First-principles data

Calculations on γ-aluminum trihydride (010) (11.0-Å-thick slab) with PET-OMAD-S (machine-learned potential) yield a surface formation energy of 0.50 J/m2.
Calculations on Hf$_{2}$GeSi$_{3}$ (space group C2) with PBEsol yield a volume per atom of 16.2 A^3/atom.
Calculations on a (100) slab of lanthanum ditelluride (LaTe$_{2}$) (space group Pma2) (15.8-Å-thick slab) with MS2 (remark: doubtful: it includes the strain energy of another functional's geometry) yield a surface formation energy of 0.67 J/m2.
With r²SCAN, we obtain for CuInSeS (010) (space group Cc) (11.9-Å-thick slab) a surface formation energy of 0.45 J/m2.